Calculated properties

* Mg2LuBiO6 (R3): PBEsol elastic modulus C33 199.8 GPa, elastic modulus C44 78.70 GPa, isotropic Poisson ratio (VRH) 0.269, isotropic aggregate VP 5.652 km s⁻¹, isotropic aggregate VS 3.177 km s⁻¹, Debye temperature from elastic constants 459.5 K
* YAuPb (P6_3/mmc): PBEsol elastic modulus C33 78.23 GPa, elastic modulus C44 33.87 GPa, isotropic Poisson ratio (VRH) 0.337, isotropic aggregate VP 3.179 km s⁻¹, isotropic aggregate VS 1.575 km s⁻¹, Debye temperature from elastic constants 183.8 K
* MgPb3Sn2Se6 (P3m1): r2SCAN elastic modulus C33 84.47 GPa, elastic modulus C44 41.79 GPa, isotropic Poisson ratio (VRH) 0.273, isotropic aggregate VP 3.677 km s⁻¹, isotropic aggregate VS 2.056 km s⁻¹, Debye temperature from elastic constants 226.4 K
* In2GaAlP4 (P3m1): PBEsol elastic modulus C33 156.1 GPa, elastic modulus C44 30.59 GPa, isotropic Poisson ratio (VRH) 0.283, Vickers hardness HV from an empirical formula 5.702 GPa, isotropic aggregate VP 5.513 km s⁻¹, isotropic aggregate VS 3.033 km s⁻¹
* Ti2Pd2Co2ZnAl (P-4m2): PBEsol elastic modulus C33 246.3 GPa, elastic modulus C44 96.53 GPa, isotropic Poisson ratio (VRH) 0.345, isotropic aggregate VP 5.778 km s⁻¹, isotropic aggregate VS 2.813 km s⁻¹, Debye temperature from elastic constants 398.3 K
* Ti3Pt12Cu (P4/mmm): r2SCAN elastic modulus C33 351.6 GPa, elastic modulus C44 126.5 GPa, isotropic Poisson ratio (VRH) 0.320, isotropic aggregate VP 4.686 km s⁻¹, isotropic aggregate VS 2.411 km s⁻¹, Debye temperature from elastic constants 326.8 K
* LaIr3Ni2 (P6/mmm): N12 elastic modulus C33 346.9 GPa, elastic modulus C44 98.05 GPa, isotropic Poisson ratio (VRH) 0.314, isotropic aggregate VP 4.750 km s⁻¹, isotropic aggregate VS 2.475 km s⁻¹, Debye temperature from elastic constants 327.5 K
* InAl3P3As (P3m1): r2SCAN elastic modulus C33 169.8 GPa, elastic modulus C44 35.79 GPa, isotropic Poisson ratio (VRH) 0.270, Vickers hardness HV from an empirical formula 6.635 GPa, isotropic aggregate VP 6.418 km s⁻¹, isotropic aggregate VS 3.604 km s⁻¹
* OsO4 (I-42m): HSE06+D3 elastic modulus C33 13.84 GPa, elastic modulus C44 6.86 GPa, isotropic Poisson ratio (VRH) 0.240
* Ca2Li2STeF2 (P4mm): rev-vdW-DF2 elastic modulus C33 80.44 GPa, elastic modulus C44 25.10 GPa, isotropic Poisson ratio (VRH) 0.263, isotropic aggregate VP 5.099 km s⁻¹, isotropic aggregate VS 2.894 km s⁻¹, Debye temperature from elastic constants 368.2 K
* LiBa2CuO4 (P4/mmm): PBEsol elastic modulus C33 172.0 GPa, elastic modulus C44 48.57 GPa, isotropic Poisson ratio (VRH) 0.307, isotropic aggregate VP 5.031 km s⁻¹, isotropic aggregate VS 2.653 km s⁻¹, Debye temperature from elastic constants 359.2 K
* langasite-type Ca3Al3Si2TaO14: PBEsol elastic modulus C33 236.2 GPa, elastic modulus C44 45.58 GPa, isotropic Poisson ratio (VRH) 0.320, isotropic aggregate VP 6.482 km s⁻¹, isotropic aggregate VS 3.336 km s⁻¹, Debye temperature from elastic constants 488.0 K
* NbMoInC (P-3m1): PBEsol elastic modulus C33 299.3 GPa, elastic modulus C44 108.7 GPa, isotropic Poisson ratio (VRH) 0.268, isotropic aggregate VP 5.913 km s⁻¹, isotropic aggregate VS 3.331 km s⁻¹, Debye temperature from elastic constants 448.4 K
* Ta8Ru3Cu (P4/mmm): PBEsol elastic modulus C33 322.8 GPa, elastic modulus C44 104.3 GPa, isotropic Poisson ratio (VRH) 0.384
* SrMgS2O8 (R-3): PBEsol elastic modulus C33 79.13 GPa, elastic modulus C44 41.71 GPa, isotropic Poisson ratio (VRH) 0.240, isotropic aggregate VP 5.583 km s⁻¹, isotropic aggregate VS 3.267 km s⁻¹, Debye temperature from elastic constants 475.5 K
* Ni4Rh5Cu (P4/mmm): PBEsol elastic modulus C33 312.7 GPa, elastic modulus C44 158.6 GPa, isotropic Poisson ratio (VRH) 0.311, isotropic aggregate VP 5.996 km s⁻¹, isotropic aggregate VS 3.143 km s⁻¹, Debye temperature from elastic constants 455.6 K
* ZrPd5Ga (P4/mmm): HSE06 elastic modulus C33 217.2 GPa, elastic modulus C44 78.80 GPa, isotropic Poisson ratio (VRH) 0.325, isotropic aggregate VP 4.934 km s⁻¹, isotropic aggregate VS 2.511 km s⁻¹, Debye temperature from elastic constants 332.1 K
* RbAlBiH (R3m): r2SCAN elastic modulus C33 41.23 GPa, elastic modulus C44 12.00 GPa, isotropic Poisson ratio (VRH) 0.242, isotropic aggregate VP 3.149 km s⁻¹, isotropic aggregate VS 1.837 km s⁻¹, Debye temperature from elastic constants 197.2 K
* Mg2Co2Si (P4/mbm): r2SCAN elastic modulus C33 192.3 GPa, elastic modulus C44 58.45 GPa, isotropic Poisson ratio (VRH) 0.270, isotropic aggregate VP 6.720 km s⁻¹, isotropic aggregate VS 3.772 km s⁻¹, Debye temperature from elastic constants 518.6 K
* BaTa4S6 (P4/mmm): r2SCAN elastic modulus C33 144.3 GPa, elastic modulus C44 59.26 GPa, isotropic Poisson ratio (VRH) 0.236, isotropic aggregate VP 5.016 km s⁻¹, isotropic aggregate VS 2.947 km s⁻¹, Debye temperature from elastic constants 358.9 K
* TlSbF6 (R-3m), R-3m before relaxation: r2SCAN elastic modulus C33 40.19 GPa, elastic modulus C44 4.11 GPa, isotropic Poisson ratio (VRH) 0.341, isotropic aggregate VP 2.506 km s⁻¹, isotropic aggregate VS 1.231 km s⁻¹, Debye temperature from elastic constants 161.7 K
* Ir2Ga2Sn (P-3m1): HSE12 elastic modulus C33 296.1 GPa, elastic modulus C44 37.37 GPa, isotropic Poisson ratio (VRH) 0.364, isotropic aggregate VP 4.480 km s⁻¹, isotropic aggregate VS 2.073 km s⁻¹, Debye temperature from elastic constants 270.2 K
* CuTi2Sb3 (P-4m2): HSE06 elastic modulus C33 181.3 GPa, elastic modulus C44 47.42 GPa, isotropic Poisson ratio (VRH) 0.271, isotropic aggregate VP 4.915 km s⁻¹, isotropic aggregate VS 2.754 km s⁻¹, Debye temperature from elastic constants 338.7 K
* MoAu7 (P-6m2): HSE06 elastic modulus C33 266.6 GPa, elastic modulus C44 39.85 GPa, isotropic Poisson ratio (VRH) 0.390, isotropic aggregate VP 3.479 km s⁻¹, isotropic aggregate VS 1.478 km s⁻¹, Debye temperature from elastic constants 192.6 K